Ag2B2SeTe3 (#5) by PBEsol → formation energy 0.14 eV/atom
Ga2PtRh3 (#10), +3% biaxial strain in the (001) plane, other dimensions held by r2SCAN → mean distance to the nearest neighbour 2.594 Å, shortest distance from Pt to its first shell of neighbours 2.661 Å, longest distance from Pt to its first shell of neighbours 2.937 Å
CuLu3O6 (#2), +3% uniaxial strain along [100], other dimensions held by HSE06 → mean distance to the nearest neighbour 2.016 Å, shortest distance from O to its first shell of neighbours 1.834 Å, longest distance from O to its first shell of neighbours 2.269 Å
In2GaAlP3As (Cm) by PBEsol → lowest optical phonon at the zone centre (negative if imaginary) 60.77 cm⁻¹
Br2ClInMg (#123) by LDA → elastic Debye temperature 240.1 K
Al7As2P3Sb2 (#160) by B3LYP → calculated smallest direct gap 1.730 eV
Pd2Pt (#63), -4.5% uniaxial strain along [001] by HSE06 → density of states within about 0.2 eV of the Fermi level 1.031 states/eV per atom
PSiTa2 (#99) by r2SCAN+D3(BJ)-ATM → density of states within about 0.2 eV of the Fermi level 0.451 states/eV per atom, mean Fermi velocity 4.753 10⁵ m/s, Drude plasma energy (mean over directions) 4.574 eV, Drude plasma energy (in the basal plane) 5.189 eV, Drude plasma energy (along c) 2.985 eV, resistivity times mean free path, ρλ (mean over directions) 13.36 10⁻¹⁶ Ω m²
As3Ba2Fe2PRh2 (#5) by r2SCAN → mean distance from the P site to its 4 nearest neighbours 2.255 Å
Ga2IrSc (#63), at 3 GPa by PET-OMat-S (machine-learned potential) (remark: without LO-TO splitting) → highest zone-center phonon frequency 233 cm-1
In3Zr (#69) by r2SCAN → density of states within about 0.4 eV of the Fermi level 0.360 states/eV per atom
Br2Xe (#139) by rVV10 → elastic constant C11 7.43 GPa, elastic constant C12 9.94 GPa, elastic constant C13 -1.20 GPa, elastic constant C33 45.54 GPa, elastic constant C44 0.64 GPa
GeSbTe3 (P21/m), at 1 GPa by rVV10 → lowest optical phonon at the zone centre (negative if imaginary) 36.30 cm⁻¹
BaS3Zr (#167) by MACE-MPA-0 (machine-learned potential) → volume 25.5 Å³/atom
C4Ca3MgN8 (#166) by r2SCAN → density 2.336 g/cm³, mean distance to the nearest neighbour 1.513 Å, lattice constant a 7.172 Å, lattice constant c 14.59 Å, mean distance from Mg to its 6 nearest neighbours 2.267 Å, mean distance from Ca to its 6 nearest neighbours 2.444 Å
AgF6GaRb (#5) by SCAN+rVV10 (remark: doubtful: the average over energy may be far from the value at the Fermi level itself, and can even change the other way) → density of states within about 0.2 eV of the Fermi level 0.612 states/eV per atom
Ge6SSe4Te (P3m1) by LDA (remark: doubtful: it includes the strain energy of another functional's geometry) → formation energy -0.23 eV/atom
AgF6GeTl (#149) by r2SCAN → lattice constant a 5.884 Å, density 5.157 g/cm³, mean distance to the nearest neighbour 1.989 Å
Ba2Cd2OP2 (#139) by GAM → formation energy -0.56 eV/atom
Cl5ISnZr (#1) by HSE06 → elastic Debye temperature 114.5 K
AgF6Pb (#2), on the lattice of AgSnF6 by r2SCAN → density of states within about 0.2 eV of the Fermi level 0.574 states/eV per atom
ClCsO3 (#160), on the lattice of CsO3Br by HSEsol → calculated band gap 7.27 eV
As2EuMg2 (#164), -1.5% biaxial strain in the (0001) plane, other dimensions held by PBEsol → density of states within about 0.2 eV of the Fermi level 1.018 states/eV per atom, spin polarisation near the Fermi level 98.34 %, largest spin moment on one atom 6.803 μB, energy relative to the unstrained cell 4.753 meV/atom, mean in-plane stress, positive in tension -2.237 GPa
O2Sr (#63) by AM05 → calculated band gap 2.59 eV